Computed values

compound  space group  theory  result
monoclinic intermetallic La2PdZn  P21/m  r2SCAN  mean La Bader volume 26.0 Å3; mean Pd Bader volume 29.2 Å3; mean Zn Bader volume 25.5 Å3
monoclinic potassium iron iodide KFe2I8  C2/m  r²SCAN+U+rVV10  mean K Bader volume 23.3 Å3; mean Fe Bader volume 14.2 Å3; mean I Bader volume 52.8 Å3
monoclinic intermetallic Y2Ni2Al  C2/c  r2SCAN  mean Y Bader volume 16.2 Å3; mean Ni Bader volume 22.0 Å3; mean Al Bader volume 17.0 Å3
AgPd4O8  R-3m  r2SCAN  mean Ag Bader volume 20.1 Å3; mean Pd Bader volume 11.9 Å3; mean O Bader volume 13.0 Å3
trigonal Ti4CAs2N  P-3m1  r2SCAN  mean Ti Bader volume 9.0 Å3; mean C Bader volume 13.8 Å3; mean As Bader volume 21.1 Å3; mean N Bader volume 12.3 Å3
rhombohedral francium cadmium nickel fluoride Fr4CdNi3F12  R-3m  r²SCAN+U  mean Fr Bader volume 34.6 Å3; mean Cd Bader volume 14.4 Å3; mean Ni Bader volume 8.9 Å3; mean F Bader volume 13.9 Å3
monoclinic Co2NiSe4  -  r2SCAN  mean Ni Bader volume 10.8 Å3; mean Co Bader volume 10.3 Å3; mean Se Bader volume 21.4 Å3
tetragonal intermetallic Mg5Zn2Sn  I4/mcm  r2SCAN  mean Mg Bader volume 8.3 Å3; mean Zn Bader volume 35.7 Å3; mean Sn Bader volume 54.1 Å3
orthorhombic intermetallic CuZn5  Amm2  r2SCAN  mean Cu Bader volume 13.1 Å3; mean Zn Bader volume 13.5 Å3
triclinic MoRbH2Cl8  P-1  r²SCAN+U+rVV10  mean Rb Bader volume 28.7 Å3; mean Mo Bader volume 11.2 Å3; mean H Bader volume 3.7 Å3; mean Cl Bader volume 30.6 Å3
rhombohedral lanthanum rhodium selenide La2RhSe  R-3m  r²SCAN+rVV10  mean La Bader volume 22.8 Å3; mean Rh Bader volume 30.7 Å3; mean Se Bader volume 33.3 Å3
orthorhombic intermetallic Ti5CrRu6  Immm  r2SCAN  mean Ti Bader volume 9.0 Å3; mean Cr Bader volume 10.6 Å3; mean Ru Bader volume 19.2 Å3